Simulation summary

The Al-Na pair (Al(Si)–Na(i)) in low quartz (SiO2) (charge 0, C1 symmetry, atom: the defect's Al, with 4 O as neighbours) was studied in DFT (r2SCAN), where its Einstein wavenumber ν̃_E in the stiffest direction with the remaining atoms held fixed equals 628 cm^-1, its ν̃_E (intermediate-stiffness axis, all other atoms fixed) equals 560 cm^-1 and its lowest principal Einstein frequency of the atom with the rest of the lattice held fixed equals 487 cm^-1.